Calculated properties

Q: What does MACE-MPA-0 (machine-learned potential) give for Ge3 O8 Si1 [Immm] (-1.5% equibiaxial strain in (001))?
A: The total energy per atom referenced to zero strain is 8.821 meV atom⁻¹ and the mean in-plane normal stress in the tension-positive convention is -10.49 GPa.

Q: What does PET-MAD-S 1.6 (machine-learned potential) give for Au1 In1 O3 [C2/c] (-3% equibiaxial strain in (010))?
A: The total energy per atom referenced to zero strain is 16.51 meV atom⁻¹ and the mean in-plane normal stress in the tension-positive convention is -6.924 GPa.